First-principles data

| formula | symmetry | functional | remark | energy of formation [eV per atom] |
|---|---|---|---|---|
| Mg4TiPt5 | P4/mmm | DFT-PBEsol | - | -0.84 |
| CoMg3In | P4/mmm | DFT-PBEsol | - | 0.19 |
| RhGa4 | P-42_1c | MS-B86bl | doubtful: it includes the strain energy of another functional's geometry | -0.33 |
| LuInI6 | C2 | rev-vdW-DF2 | - | -1.23 |
| AgPt3AlGa | Pmc2_1 | MS-B86bl | doubtful: it includes the strain energy of another functional's geometry | -0.56 |
| SrLaGe4 | I-4m2 | DFT-r2SCAN | doubtful: it includes the strain energy of another functional's geometry | -0.64 |
| Ga2Te2S3 | C2/m | DFT (LDA) | - | -0.38 |
| SrCaN4 | C2 | DFT-r2SCAN | - | -0.61 |
| SrY4Se5 | C2/m | r2SCAN+SOC | doubtful: it includes the strain energy of another functional's geometry | -2.08 |
| BaSbAsO6 | P312 | r2SCAN+rVV10 | doubtful: it includes the strain energy of another functional's geometry | -2.04 |
| K4H4SeS3 | P1 | WC | doubtful: it includes the strain energy of another functional's geometry | -0.73 |
| TaRhCoZn | I-4m2 | rev-vdW-DF2 | doubtful: it includes the strain energy of another functional's geometry | -0.39 |
| V2MoGe6 | C222 | DFT-HSE06 | doubtful: it includes the strain energy of another functional's geometry | -0.16 |
| SrAgCrSe3 | P2_1/m | DFT-HSE06 | - | -1.08 |
| CaLa2AgAu5 | Amm2 | DFT-HSE06 | - | -0.69 |
| KH2NiPO5 | Pmn2_1 | DFT (LDA) | doubtful: it includes the strain energy of another functional's geometry | -1.83 |
| BaSr3Zr2S4Te4 | Amm2 | DFT-HSE06 | - | -1.84 |
| Pb3CdSnTe5 | Cm | DFT-HSE06 | - | -0.41 |
| Ni8Pd2Al5Ga | I4/mmm | DFT-PBEsol | - | -0.57 |
| Co4Ni3Cu3 | P3m1 | DFT-HSE06 | doubtful: it includes the strain energy of another functional's geometry | 0.04 |
| U2Ni2In | P4/mbm | DFT-r2SCAN | doubtful | -0.18 |
| FeGe3 | P-1 | DFT (LDA) | doubtful: it includes the strain energy of another functional's geometry | -0.09 |
| Sc3Ga4Ge2 | P-62m | DFT (LDA) | doubtful: it includes the strain energy of another functional's geometry | -0.59 |
| Pt8Si | I4/mmm | DFT-r2SCAN | - | -0.15 |